Simulation summary

tetragonal CdZnSiGeAs4 [I-4, No. 82] by DFT-PBEsol → bulk modulus 67 GPa
orthorhombic In2AlSb3(100) [Cmc21, No. 36], 8.9 Å film by MS0 → calculated band gap 0.0 eV
rhombohedral Hf2AlN(11-20) [R-3m, No. 166], 7.9 Å film by hybrid DFT (HSE06) (remark: doubtful: it includes the strain energy of another functional's geometry) → surface energy 2.0 J/m2
trigonal Y3Pt2Au3 [P31m, No. 157], zirconium-for-yttrium substitution, 1 in 9 by DFT (r2SCAN) → substitution energy 0.8 eV
tetragonal SrCu4Ga4(100) [I4/m, No. 87], 8.3 Å film by DFT-PBEsol → calculated band gap 0.0 eV
monoclinic MgSbSe2I(100) [C2/m, No. 12], 19.8 Å film by HSEsol → calculated band gap 1.5 eV
trigonal Y2ZrN3(10-10) [P-3m1, No. 164], 11.6 Å film by DFT-PBEsol → density of states within about 0.2 eV of the Fermi level 0.291 states/eV per atom
Mg2Cd2SeTe3 [C2] by hybrid DFT (HSE06) → calculated widest gap near the Fermi level 2.014 eV, calculated gap between filled and empty levels 2.014 eV
orthorhombic BaCaCdPAs [Cmc21, No. 36] by BEEF-vdW → calculated band gap 1.0 eV
orthorhombic Eu2GeAs2 [Cmc21, No. 36] by MACE-MPA-0 (machine-learned potential) → volume 26 Å³/atom
SrZrPd2 [P4/mmm], neutral Sr vacancy, 32-atom cell, from the pure elements by DFT-PBEsol → formation energy 1.1 eV
SrFe2In3 [Cmcm], Ru substituting for Fe, 1 in 8 by PBEsol+DMFT (remark: not the ground state) → largest lasting moment of a d shell in the paramagnet 2.414 μB, largest instantaneous moment of a d shell 2.643 μB